Computed values

rev-vdW-DF2//r2SCAN+rVV10 run on initially bare tetragonal SrTiO3(001), TiO2-ended, after replacing 2.5 O per nm² by S, 1.21 nm² surface cell (remark: a rebuilt layer, which a real surface needn't reach) finished: ΔE_vac vs. the unmodified surface (referenced to the potential deep in the slab) = -0.18 eV
rev-vdW-DF2//r2SCAN+rVV10 run on β2 phase of the otherwise clean InAs(001)-(2×4) surface, reaction Cl* → Cl(g) (desorption of a radical) at a surface In atom at the trench's edge, with a bare neighbouring As atom, 2.96 nm² surface cell (remark: not checked against measurements) finished: desorption energy = 2.67 eV
HSE06 run on baddeleyite-type HfO2, Ba-C pair (Ba(Hf)–C(O)), charge +1, spin 1/2, on the O site with 3 Hf at a mean 2.08 Å, about C1 symmetry, nucleus: Ba with 8 O at 2.37 to 3.33 Å, part of the defect, 3.08 Å from the atom with the most spin (remark: this charge is never the stable one; the isotropic part lacks core polarization) finished: principal ¹³⁷Ba hyperfine value (smallest in size) = 5.76 MHz, principal ¹³⁷Ba hyperfine value (middle in size) = 6.16 MHz, principal ¹³⁷Ba hyperfine value (largest in size) = 23.7 MHz
HISS run on SiO2 on Si0.75Ge0.25(110) strained to Si, Si dangling bond (backed by three Si, a centre of the Pb family) with N in place of the Si near the interface, 1.0 Å into the Si0.75Ge0.25 from interface 1 (remark: one site in one model; not checked against measurements) finished: passivation reaction energy (negative if exothermic) exchanging atoms with N2 molecules and Si (Fermi level at mid-gap of Si0.75Ge0.25) = -1.23 eV
PBEsol on r2SCAN+rVV10 geometries run on isolated slab with 8 metal-atom layers built from bulk ferroelectric Pca21 Hf0.5Zr0.5O2 in the (011) orientation, polarized along c, alternating planes of hafnium and zirconium, 2 oxygen per 37 Å² of each face exchanged for 2 fluorine apiece (remark: not checked against measurements; includes the effect of the field from its faces' net charge; the bare film is only metastable) finished: E_sub per substitution of 2 F for one O on the pristine slab, using HF and producing H2O (negative when energetically favoured) = -2.210 eV
r2SCAN ΔSCF on r2SCAN+rVV10 geometries run on clean MgO(100), C atom (bonded to 3 H and C; one of 3 alike) of intact adsorbed AlEt3, surface concentration Γ = 0.71 nm⁻² (remark: its lab check passed, but had no case like this) finished: EB(C 1s) (adsorbate-free surface E_vac = 0, calibrated to one experimental line) = 288.94 eV
rev-vdW-DF2 run on ScI3* dissociation to ScI2* and I* on the Al/Sc-terminated Al3Sc(111) surface at a preadsorbed CH3CH(CH2)CH3 coverage of 3.4 nm⁻², surface cell area 1.16 nm² (remark: this method missed its lab check on clean surfaces' barriers; the barrier may be too high, as the path starts above the reactants' lowest state; the saddle has no imaginary mode on a rigid slab; the layer rearranges into a higher form than its reference, and a lower one may exist; any barrier to entering the layer is left out) finished: Ea,app (from the gas-phase reactant) = -0.78 eV
ωB97M-V/C-PCM//B3LYP-D4 run on Ga-O bond breaking by HF(aq) plus H3O⁺(aq) in Ga2O3 modeled as a Ga(OH)F(H2O)-OGa(OH)2(H2O) cluster, 1 M pre-complexed etchant, +3 explicit H2O, new metal-ligand bond forms first (remark: this method missed its lab check; the metal has fewer neighbors than in many solids, so may react far more easily than its film; the metal may hold too few waters; ωB97M-V's barriers on metals are below measured ones; forms with a further bridge, which can be much lower, were left out) finished: Gibbs free energy of activation ΔG‡ at 25 °C for the greatest climb from the reactants or any previously reached minimum = 51.0 kJ mol⁻¹, base-10 logarithm of the per-bond Eyring rate in s⁻¹ at 25 °C and a pre-associated etchant concentration of 1 mol L⁻¹ = 3.9